Computed values

InLiNa$_2$Br$_2$Cl$_4$ (P1) | vdW-DF-C09 | V/N: 25 Å3/atom
Al$_2$In$_2$PSb$_3$ (R3m) | DFT-HSE06 | enthalpy of formation: -0.3 eV atom⁻¹